| crystal | symmetry | method | remark | result | experiment |
|---|---|---|---|---|---|
| rhombohedral SnGeO₃ | R3̄, No. 148 | r²SCAN | - | hole mass in the heaviest direction 0.69 mₑ; density-of-states mass of the holes 0.57 mₑ; holes' distance to the next band at their edge 2.33 eV; holes' least distance to the next band, among the states near their edge 2.15 eV; mean hole mass within the layers 0.69 mₑ | - |
| orthorhombic hafnium tin sulfide HfSnS₃ | Pnma, No. 62 | r2SCAN+rVV10 | - | hole mass in the heaviest direction 1.21 mₑ; holes' distance to the next band at their edge 0.42 eV; electrons' least distance to the next band, among the states near their edge 0.00 eV; holes' least distance to the next band, among the states near their edge 0.15 eV; distance from the electrons' edge to the other spin's 0.00 eV; distance from the holes' edge to the other spin's 0.00 eV | - |
| KSnSb | P63mc | r2SCAN+rVV10 | - | hole mass in the heaviest direction 1.21 mₑ; holes' distance to the next band at their edge 0.73 eV; electrons' least distance to the next band, among the states near their edge 0.49 eV; holes' least distance to the next band, among the states near their edge 0.59 eV; complexity factor of the holes 4.4 | - |
| T2-MgAl₂C₂ | P3̄m1, No. 164 | r²SCAN | - | hole mass in the heaviest direction 1.74 mₑ; holes' distance to the next band at their edge 0.46 eV; electrons' least distance to the next band, among the states near their edge 2.03 eV; holes' least distance to the next band, among the states near their edge 0.17 eV; distance from the electrons' edge to the other spin's 0.00 eV; distance from the holes' edge to the other spin's 0.00 eV | - |
| monoclinic BaBiBS₄ | C2/m, No. 12 | r²SCAN | - | hole mass in the heaviest direction 8.16 mₑ; holes' distance to the next band at their edge 0.39 eV; least vertical distance from the electrons' band to the next, near its edge 0.07 eV; holes' least distance to the next band, among the states near their edge 0.19 eV | - |
| chalcopyrite CdGeAs₂ | - | r2SCAN+rVV10 | - | hole mass in the heaviest direction 0.35 mₑ; holes' distance to the next band at their edge 0.24 eV; electrons' least distance to the next band, among the states near their edge 1.16 eV; holes' least distance to the next band, among the states near their edge 0.15 eV; mean mass of the heavier carrier 0.17 mₑ; contrast between the electrons' and the holes' directions 2.3 | hole mass 0.3 m_e (chalcopyrite, 300 K) |
| cubic sodium cobalt indium hydride Na₂CoInH₆ | Fm3̄m, No. 225 | r²SCAN | - | hole mass in the heaviest direction 0.04 mₑ; holes' distance to the next band at their edge 1.84 eV; electrons' least distance to the next band, among the states near their edge 0.00 eV; holes' least distance to the next band, among the states near their edge 1.74 eV; complexity factor of the electrons 88.7 | - |
| monoclinic InTeBr | P2₁/c, No. 14 | r2SCAN+rVV10 | - | hole mass in the heaviest direction 2.09 mₑ; holes' distance to the next band at their edge 0.38 eV; electrons' least distance to the next band, among the states near their edge 0.00 eV; holes' least distance to the next band, among the states near their edge 0.24 eV; mean electron mass within the layers 0.65 mₑ | - |
| tetragonal cesium gold scandium iodide Cs₂AuScI₆ | P4/mmm, No. 123 | r2SCAN+rVV10 | - | hole mass in the heaviest direction 1.45 mₑ; holes' distance to the next band at their edge 0.74 eV; electrons' least distance to the next band, among the states near their edge 0.78 eV; holes' least distance to the next band, among the states near their edge 0.59 eV | - |
| monoclinic ThSe₂Cl₂ | C2/m, No. 12 | r2SCAN+rVV10 | or more | hole mass in the heaviest direction 50 mₑ | - |
| orthorhombic sodium copper zirconium sulfide NaCuZrS₃ | Cmcm, No. 63 | r²SCAN | or more | hole mass in the heaviest direction 50 mₑ | - |
| tetragonal sodium aluminum tin sulfide NaAlSnS₄ | I4̄, No. 82 | r2SCAN+rVV10 | - | hole mass in the heaviest direction 3.73 mₑ; holes' distance to the next band at their edge 0.21 eV; least vertical distance from the electrons' band to the next, near its edge 1.40 eV; holes' least distance to the next band, among the states near their edge 0.00 eV | - |
| CdZnGe2O6 | P21/c | r²SCAN | - | hole mass in the heaviest direction 15.89 mₑ; holes' distance to the next band at their edge 0.07 eV; electrons' least distance to the next band, among the states near their edge 2.11 eV; holes' least distance to the next band, among the states near their edge 0.01 eV; distance from the electrons' edge to the other spin's 0.00 eV; distance from the holes' edge to the other spin's 0.00 eV | - |
| rhombohedral AlGeS₃ | R3̄, No. 148 | r2SCAN+rVV10 | - | hole mass in the heaviest direction 1.39 mₑ; holes' distance to the next band at their edge 1.26 eV; electrons' least distance to the next band, among the states near their edge 0.21 eV; holes' least distance to the next band, among the states near their edge 0.85 eV | - |
| rhombohedral sodium yttrium sulfide NaYS₂ | R3̄m, No. 166 | r²SCAN | - | hole mass in the heaviest direction 2.11 mₑ; holes' distance to the next band at their edge 0.00 eV; least vertical distance from the electrons' band to the next, near its edge 2.60 eV; holes' least distance to the next band, among the states near their edge 0.00 eV; distance from the electrons' edge to the other spin's 0.00 eV; distance from the holes' edge to the other spin's 0.00 eV | - |
| matlockite-type BiOBr | - | r2SCAN+rVV10 | - | hole mass in the heaviest direction 4.26 mₑ; holes' distance to the next band at their edge 0.43 eV; electrons' least distance to the next band, among the states near their edge 0.44 eV; holes' least distance to the next band, among the states near their edge 0.08 eV; mean electron mass within the layers 0.27 mₑ | - |
| tetragonal sodium bismuth sulfide NaBiS₂ | I4₁/amd, No. 141 | r2SCAN+rVV10 | - | hole mass in the heaviest direction 1.74 mₑ; holes' distance to the next band at their edge 0.59 eV; electrons' least distance to the next band, among the states near their edge 0.00 eV; holes' least distance to the next band, among the states near their edge 0.26 eV; mean mass of the heavier carrier 0.17 mₑ | - |
| orthorhombic AgBiSCl₂ | Cmcm, No. 63 | r²SCAN | - | hole mass in the heaviest direction 3.418 mₑ; holes' distance to the next band at their edge 0.46 eV; greatest mass of either carrier in any direction 4.30 mₑ; greater of the two carriers' density-of-states masses 1.60 mₑ | - |
| triclinic Pb₆B₁₀O₂₁ | P1̄, No. 2 | r²SCAN | - | hole mass in the heaviest direction 14.65 mₑ; holes' distance to the next band at their edge 0.36 eV; electrons' least distance to the next band, among the states near their edge 0.53 eV; holes' least distance to the next band, among the states near their edge 0.24 eV; distance from the electrons' edge to the other spin's 0.00 eV; distance from the holes' edge to the other spin's 0.00 eV | - |
| orthorhombic MnSbS₂Cl | Pnma, No. 62 | r2SCAN+rVV10 | - | hole mass in the heaviest direction 4.63 mₑ; holes' distance to the next band at their edge 0.12 eV; electrons' least distance to the next band, among the states near their edge 0.00 eV; holes' least distance to the next band, among the states near their edge 0.00 eV; distance from the electrons' edge to the other spin's 0.00 eV; distance from the holes' edge to the other spin's 0.00 eV | - |
| orthorhombic potassium copper aluminum telluride KCuAl₂Te₄ | Ama2, No. 40 | r2SCAN+rVV10 | or more | hole mass in the heaviest direction 50 mₑ | - |
| orthorhombic barium yttrium copper telluride BaYCuTe₃ | Cmcm, No. 63 | r²SCAN | - | hole mass in the heaviest direction 0.952 mₑ; holes' distance to the next band at their edge 0.05 eV; complexity factor of the electrons 1.2 | - |
| rhombohedral Tl₃(SeO₃)F | R3m, No. 160 | r2SCAN+rVV10 | - | hole mass in the heaviest direction 1.56 mₑ; holes' distance to the next band at their edge 0.49 eV; electrons' least distance to the next band, among the states near their edge 0.86 eV; holes' least distance to the next band, among the states near their edge 0.13 eV; mean mass of the heavier carrier 1.02 mₑ; ratio of the heavier carrier's mean mass to the lighter one's 2.91 | - |
| alpha-GeTe | - | r2SCAN+rVV10 | - | hole mass in the heaviest direction 0.21 mₑ; holes' distance to the next band at their edge 1.61 eV; electrons' least distance to the next band, among the states near their edge 0.23 eV; holes' least distance to the next band, among the states near their edge 1.48 eV | hole mass 0.3 m_e (2e+20 carriers per cm³, density-of-states) |